Simulation summary

RPBE gives F at the Σ3 (112)[1-10] symmetric tilt grain boundary (coherent twin) in bcc W (1.36 solute atoms per nm²) (remark: the same calculation in r2SCAN missed its lab check) an energy change on moving the solute from its most stable bulk W site to the most stable segregation site (negative if bound) of -1.04 eV.